1. HfZr2N3 (I4/mmm, #139), +2% biaxial strain in the (100) plane: DFT-PBEsol volume 12 Å³ per atom
2. ordered Ge1.5Si1.5N4 (P-6, #174), -2% biaxial strain in the (0001) plane: DFT-PBEsol lattice constant a 7.680 Å, lattice constant c 3.024 Å, density 4.453 g/cm³, mean distance to the nearest neighbour 1.749 Å, shortest distance from Si to its first shell of neighbours 1.713 Å, longest distance from Si to its first shell of neighbours 1.749 Å
3. Cs2AuScI6 (P4/mmm, #123), on the lattice of Cs2AuAlI6: DFT-PBE (remark: doubtful: the k-mesh, or the interpolation on it, may be too coarse) density of states within about 0.2 eV of the Fermi level 0.121 states/eV per atom
4. GdCu3S3 (R-3): PBE+U formation energy -1.1 eV per atom
5. MoZr2N3 (P-3m1, #164): PET-OMat-S (machine-learned potential) lowest optical phonon at the zone centre (negative if imaginary) 134.1 cm⁻¹
6. NaZnHCl2 (Pmmm, #47), at 15 GPa: DFT-PBE hole mass (harmonic mean over directions) 0.951 m_e
7. Hg3SO6 (P3121), +2.4% biaxial strain in the (0001) plane, other dimensions held: r2SCAN+D3(BJ) hole mass (harmonic mean over directions) 1.721 m_e, energy relative to the unstrained cell 10.81 meV/atom, mean in-plane stress, positive in tension 5.173 GPa
8. TiSiO4 (P63mc): MACE-MPA-0 (machine-learned potential) (remark: without LO-TO splitting) highest zone-center phonon frequency 1063 cm⁻¹
9. LaMnSi2 (Cmcm), -1% biaxial strain in the (100) plane: SCAN calculated band gap 0.0 eV
10. SnSi2O6 (C2), at 6 GPa: DFT-r2SCAN lattice constant a 8.652 Å, lattice constant b 4.609 Å, lattice constant c 5.522 Å, density 4.086 g/cm³, mean distance to the nearest neighbour 1.646 Å, shortest distance from Si to its first shell of neighbours 1.602 Å
11. CuCr4VS8 (F-43m, #216): DFT-PBE (remark: not the ground state) density 3.890 g/cm³, mean distance to the nearest neighbour 2.326 Å, lattice constant a 9.962 Å, mean distance from the V site to its 4 nearest neighbours 2.303 Å
12. ordered In0.25Ga0.5Al0.25P (Pm, #6), +2% uniaxial strain along [001]: DFT-PBE lattice constant a 6.496 Å, lattice constant b 3.935 Å, lattice constant c 7.008 Å, density 3.755 g/cm³, mean distance to the nearest neighbour 2.409 Å, shortest distance from Ga to its first shell of neighbours 2.368 Å